Simulation summary

[r²SCANh] Sr4GeN4 in C2/c: computed band gap = 2.00 eV
[r2SCAN] Al3Zn in Pm-3m, no. 221, (221) facet: work function = 4.10 eV
[r2SCAN] Bi3LuO6 in R-3, no. 148: shear modulus = 35 GPa, Young's modulus = 87 GPa
[r2SCAN] TlBi4In7S18 in Pm: shear modulus = 17 GPa, Young's modulus = 41 GPa
[r2SCAN] PdNi2Co3 in C2/m, no. 12: formation energy = 0.02 eV per atom
[r2SCAN] Ta5C4H in I4/m: bulk modulus = 305 GPa
[r²SCANh] Li12Ge2S5 in R-3m: magnetic moment = 0.00 μB per atom
[r2SCAN] Zn11Li13N12 in P1, no. 1, neutral missing N atom, N-rich: formation energy = 0.47 eV